Calculated properties

Within DD-PBE0 on HSE06 geometries, a Cd substitutional in Ge-I (at the measured lattice, charge -1, spin 1/2, about Cs symmetry, nucleus: Ge with 3 Ge at 2.41 to 2.45 Å and 1 Cd at 2.52 Å, 4.12 Å from the atom with the most spin, mean of 2 alike) (remark: probably depends on the cell's size; sensitive to the k-mesh; the isotropic part lacks core polarization) is found to have an isotropic ⁷³Ge hyperfine constant of -4.24 MHz and a ⁷³Ge dipolar hyperfine constant T (A∥ = a_iso + 2T) of -2.01 MHz.
A Cd-for-Ge substitution in rutile GeO2 (charge -1, spin 1/2, about D2h symmetry, nucleus: Ge with 6 O at 1.79 to 1.93 Å, 3.48 Å from the atom with the most spin, mean of 4 alike) was studied in PBEsol on HSE06 geometries (remark: the isotropic part lacks core polarization), where its isotropic ⁷³Ge hyperfine constant equals 0.58 MHz and its ⁷³Ge dipolar hyperfine constant T (A∥ = a_iso + 2T) equals -0.03 MHz.
A S-for-Si substitution in zinc blende Si0.5Ge0.5 (an ordered alloy, charge +1, spin 1/2, about Td symmetry, nucleus: Ge with 4 Si at 2.39 to 2.40 Å, 3.93 Å from the atom with the most spin, mean of 12 alike) was studied in DD-PBE0 on HSE06 geometries (remark: the isotropic part lacks core polarization), where its isotropic ⁷³Ge hyperfine constant equals -1.74 MHz and its ⁷³Ge dipolar hyperfine constant T (A∥ = a_iso + 2T) equals -0.09 MHz.